- m-ZrO2, hydrogen-hydrogen pair (H_{i}–H_{i}), charge -1, spin 1/2, about C1 symmetry, nucleus: Zr with 7 O at 2.06 to 2.28 Å, 3.32 Å from the atom with the most spin: r2SCAN on HSE06 geometries (remark: hardly checked against measurements for such a metal; this charge is never the stable one; much of the isotropic part may be the PAW potential's error; the isotropic part is numerically unsure by about 3 MHz; the orbital term is left out, and may be large; the isotropic part lacks core polarization; in a test radical the isotropic part was over 25% off the all-electron value) isotropic ⁹¹Zr hyperfine coupling a 7.46 MHz
- ZrHfO4 [#7], vacancy-hydrogen pair (V_{O}–H_{i}), polar orthorhombic phase, Hf and Zr in alternate (001) planes, charge -2, spin 1/2, on the O site with 1 Hf and 2 Zr at a mean 2.11 Å, about C1 symmetry, nucleus: Zr with 1 H at 2.10 Å and 6 O at 2.10 to 2.75 Å, 3.17 Å from the atom with the most spin: r2SCAN on HSE06 geometries (remark: hardly checked against measurements for such a metal; much of the isotropic part may be the PAW potential's error; the isotropic part is numerically unsure by about 3 MHz; the orbital term is left out, and may be large; the isotropic part lacks core polarization; in a test radical the isotropic part was over 25% off the all-electron value) isotropic ⁹¹Zr hyperfine coupling a -45.8 MHz
- zircon (ZrSiO4), silicon monovacancy (V_{Si}), charge -3, spin 1/2, about Cs symmetry, nucleus: Zr with 8 O at 2.06 to 2.27 Å, 2.06 Å from the atom with the most spin: HSE06 (remark: this charge is never the stable one; the isotropic part is numerically unsure by about 3 MHz; the isotropic part lacks core polarization) isotropic ⁹¹Zr hyperfine coupling a 2.74 MHz